Computed values

When the reaction AlCl3 → AlCl2* + Cl* at a full inhibitor layer of butanethiol (bound by BuSH → C4H9S* + ½ H2; 6.1 per nm²), less one molecule per cell, on bare (110) face of tungsten (surface cell area 1.48 nm²) is calculated with r2SCAN+rVV10 (remark: the inhibitors move aside, over an unknown barrier; the reference layer relaxed to a lower form), the reacting Al-Cl distance at the transition state is 2.92 Å, the reacting Al-W distance at the transition state is 3.02 Å and the reacting Cl-W distance at the transition state is 2.51 Å.